silicon dangling bond back-bonded to three silicon atoms near the interface of HfO2 with Si(001), 0.7 Å into the Si from interface 2, the lower (001) face of Si against HfO2, total charge 0, reaction: Si• + H2 → Si-H + H
functional: HSE06 + transition-state theory with a kT/h prefactor
remark: one path at one site in one model; the bonds that change differ from those named; the released atom ends up bonded, not free; this method missed its lab check
base-10 logarithm of the zero-point-corrected forward rate in s⁻¹ at 125 °C: 3.3
base-10 logarithm of the zero-point-corrected forward rate in s⁻¹ at 400 °C: 7.5
decadic logarithm of the ZPVE-corrected rate constant of the reverse reaction in s⁻¹ at 125 °C: 3.5
decadic logarithm of the ZPVE-corrected rate constant of the reverse reaction in s⁻¹ at 400 °C: 7.6

low-cristobalite SiO2 (101) facet terminated by single silanols at 4.9/nm², Mg atom (in HMgO; bonded to O, and to 3 O of the surface) of the adsorbed product of the step O-Mg(C5H5)* + H2O → O-Mg(OH)* + CpH (earlier: MgCp2 binds at O-H and loses Cp as CpH), surface concentration Γ = 0.61 nm⁻²
functional: PBEsol ΔSCF on r²SCAN+rVV10 geometries
remark: not checked against measurements; the product may have lower forms
core-level Mg 2p3/2 binding-energy shift (relative to Mg bonded to 10 C in gaseous MgCp2): 0.02 eV

Ir(111) with 1.0 F/nm² on the terrace, etch step *IrF4 + *F → IrF5(g) (the Ir is an adatom, and takes F from the terrace), surface area of 1.02 nm² per cell
functional: r²SCAN+rVV10
remark: not checked against measurements; other bonds change too; the open-shell product is less sure
reaction energy to the separated products: 4.20 eV
energy change on desorption of the gaseous product: 3.93 eV
desorption energy of the gas-phase product from its most stable adsorbed configuration found: 4.09 eV

gas-phase electron-impact dissociative ionization e + CHF2CHF → C2HF3⁺ + H + 2e, parent molecule: 1,2,2-trifluoroethyl radical
functional: CCSD(T)//ωB97X-D3(BJ)
remark: not checked against measurements
thermochemical reaction threshold ΔE(0 K): 11.90 eV

GaAl7N8 (space group No. 8), Cl_i, alloy with an ordered atomic arrangement
functional: HSE06
remark: a lower state may be missing; the host's gap may be too narrow; this method missed its lab check
(−1/+1) transition level above the valence band: 3.19 eV
(−1/+1) transition level below the conduction band: 2.04 eV

an extra Au atom in amorphous W4N, relaxed from the largest voids, mean over sites
functional: PBEsol on r²SCAN geometries
remark: not checked against measurements; a learned potential made the glass
E_sol vs. bulk Au: 1.06 eV

gaseous Si(OH)2(OEt), name: ethoxodihydroxosilicon
functional: binary-encounter-Bethe (BEB) theory on Hartree-Fock orbitals with an ωB97M-V threshold
remark: not checked against measurements
maximum total electron ionization cross section σ_max: 12.7 Å²
electron impact energy at maximum σ_ion: 85 eV

hydroxylated m-ZrO2(-111) slab with 4.5 bridge-bonded OH per nm² of surface, C atom (in C6H17N2OZr; bonded to 3 H and C; one of 2 alike) of the adsorbed product of the step O-Zr(NEtMe)3* + H2O → O-Zr(NEtMe)2(OH)* + HNEtMe (earlier: Zr(NEtMe)4 binds at O-H and loses NEtMe as HNEtMe), surface concentration Γ = 0.75 nm⁻²
functional: r²SCAN ΔSCF on r²SCAN+rVV10 geometries
remark: its lab check passed, but had no case like this; the product may have lower forms
binding energy Eb of the carbon 1s level with respect to the vacuum level of the surface without adsorbates (calibrated to one measured line): 289.76 eV

fluorine-terminated silicon (111) surface with one F on each topmost atom, recoil ejection of SiF from the surface, SiF with 3 Si-Si bonds to the surface given 7.628 eV of translational energy straight out along the normal, its Si starting 1.61 Å under the highest atom, single run in a 1.15 nm² cell at 0 K
functional: r²SCAN molecular dynamics
magnetization integrated over the atomic spheres of the SiF at 114.57 fs: 0.22 Bohr magnetons

the gas-phase ion-pair formation e⁻ + Mn(iPr-amd) → Mn⁺ + iPr-amd⁻ + e⁻, iPr-amd: N,N'-diisopropylacetamidinato
functional: ωB97M-V//ωB97X-D3(BJ)
remark: not checked against measurements
thermochemical reaction threshold ΔE(0 K): 8.21 eV

gaseous SnH(OH)3, name: hydridotrihydroxotin
functional: ωB97X-D3(BJ)
center–ligand internuclear distance R(Sn–H): 1.684 Å
center–ligand internuclear distance R(Sn–O): 1.952 Å
hydrogen–tin–oxygen angle: 112 °
O–Sn–O interatomic angle: 107 °

MoO2Br2 adsorbed on Mo(110) precovered with 10.7 O per nm², 1.12 nm² cell
functional: rev-vdW-DF2
remark: the layer rearranges into a higher form than its reference, and a lower one may exist; it may split as it lands; the layer has a lower arrangement that the search missed
sum of net atomic Bader charges over the adsorbate: -1.41 e
work function change upon adsorption, ΔΦ: 0.13 eV
harmonic ν_max of the adsorbate: 560 cm^-1

amorphous ternary oxide containing gallium and zinc in a mole ratio of 1 to 1, Zn atom (neighbours O at 1.97, 2.01 and 2.11 Å; H at 1.66 Å; nearest metal Zn at 2.64 Å; 1.66 Å from the defect) at interstitial H (charge -1; as H on metal; nearest metals Zn at 1.7 Å, Zn at 1.9 Å, Zn at 2.3 Å, Zn at 2.8 Å and Zn at 3.0 Å)
functional: LAK ΔSCF on r²SCAN geometries
remark: not checked against measurements; a learned potential made the glass; usually not the lowest form at this charge; includes a lasting rearrangement of the glass; without the cell's charged background, about 0.2 eV higher per unit of positive charge
XPS chemical shift ΔEb of the Zn 2p level relative to its mean in the defect-free film: 0.44 eV

a-In–Ga–Zn–O with cation ratio In:Ga:Zn = 3:1:2, H atom (of a hydroxyl; nearest O at 0.973 and 2.39 Å; its O has Zn at 1.99 Å (which has 4 O), In at 2.16 Å (6 O), Ga at 2.30 Å (5 O)) at interstitial H (charge +1; as a hydroxyl; nearest metals Zn at 2.5 Å, In at 2.7 Å, Ga at 2.8 Å, Ga at 3.0 Å and In at 3.1 Å)
functional: r²SCAN
remark: such values missed their lab check, which had only other elements; a learned potential made the glass; the structure isn't a minimum in HSE06
nuclear quadrupole coupling constant C_Q of ²H: 0.276 MHz
asymmetry parameter of the nuclear quadrupole interaction: 0.03

Al_Sc at the Σ5 (310)[001] STGB in L1₂ Al3Sc, substituting on the most compressed Sc site, one antisite atom per 1.06 nm²
functional: r²SCAN
remark: not checked against measurements
energy of the segregated solute minus that of the solute on a substitutional site in bulk Al3Sc: -0.12 eV

Cr adatom on freestanding h-BN monolayer with a B vacancy, biaxially stretched by 2%, adatom binding site, substrate supercell of 71 atoms
functional: r²SCAN+rVV10
HOMO energy relative to the vacuum level on the atom's side: -5.11 eV
LUMO energy relative to the vacuum level on the atom's side: -2.37 eV